| crystal | symmetry | case | method | result | observed |
|---|---|---|---|---|---|
| BaCuO2 | C2 | - | r²SCAN+U+rVV10 | computed min. direct gap 1.28 eV | - |
| Li3In3Sn5(221) surface | P-43m | - | r2SCAN | specific surface energy 0.56 J/m2 | - |
| Ni3Si2 | Cmcm | - | r2SCAN | calculated density 6.94 g cm⁻³; E_hull (compound itself excluded from the hull) 3 meV atom⁻¹; atomization energy per atom 5.16 eV per atom; density of states at the Fermi level 0.29 per eV per atom | Ni3Si2 (orthorhombic, Cmc21): density 6.75 g/cm³ |
| AlTaWO7 | P1 | - | r²SCAN+rVV10 | computed min. direct gap 2.46 eV | - |
| Sn5W8O22 | P6_3/m | non-spin-polarized | r²SCAN+rVV10 | average volume per atom 13.5 A^3/atom | - |
| Au3SeF | Pmma | - | r²SCAN+rVV10 | calculated density 9.21 g cm⁻³; E_hull (compound itself excluded from the hull) 331 meV atom⁻¹; atomization energy per atom 3.16 eV per atom | - |
| bridgmanite (MgSiO3) | - | compare: structure | PBEsol against the same structure relaxed again | ΔE (PBEsol) with respect to the trial's reported lower-lying structure 139 meV atom⁻¹ | - |
| PbSnSe3 | Pnma | - | r²SCAN+rVV10 | average volume per atom 26.4 A^3/atom | - |
| Mn2Fe2Co | I4/mmm | - | r2SCAN | formation energy from the elements -0.06 eV per atom | - |
| CaMn8Fe15O32 | P-1 | - | r²SCAN+U | average volume per atom 11.2 A^3/atom | - |
| HfN | R-3m | - | r2SCAN | bulk modulus K 276 GPa | HfN (rock salt, Fm-3m): bulk modulus 306 GPa |
| CdAlSbSe | Cc | light: sun, lifetime: 1, gap: HSE06, bands: semilocal | AMSET (on r²SCAN's bands) | electron mobility in the cell 771.9 cm²/(V s); μ_h in the photovoltaic cell 56.3 cm²/(V s) | - |